First-principles data

Q: What does r2SCAN+rVV10 give for the reaction Ge-H* + BCl3 → Ge-Cl* + BHCl2 on H-terminated Ge(100)-(2×1), one H per surface dimer atom (1.28 nm² periodic slab model)?
A: The d$_{TS}$(Ge–Cl) of the bond formed in the reaction is 2.76 Å, the d$_{TS}$(B–H) of the bond formed in the reaction is 1.25 Å, the Ge–H separation at the saddle point for the bond that breaks is 1.92 Å, the B–Cl separation at the saddle point for the bond that breaks is 1.90 Å, the lower bound on the imaginary frequency of the transition state is 144 cm^-1 and the ZPE(TS) − ZPE(separated reactants) is 0.04 eV.

Task: estimate the r2SCAN+rVV10 result for the reaction Ge-H* + SiHCl3 → Ge-Cl* + SiH2Cl2 on hydrogen-passivated Si$_{0.5}$Ge$_{0.5}$(100)-(2×1) surface with a single H on every dimer atom (1.22 nm² periodic slab model) (remark: one random arrangement of the alloy).
Answer: d$_{TS}$(Ge–Cl) of the bond formed in the reaction 2.69 Å, d$_{TS}$(Si–H) of the bond formed in the reaction 1.53 Å, Ge–H separation at the saddle point for the bond that breaks 1.90 Å, Si–Cl separation at the saddle point for the bond that breaks 2.49 Å, lower bound on the imaginary frequency of the transition state 135 cm^-1 and ZPE(TS) − ZPE(separated reactants) 0.00 eV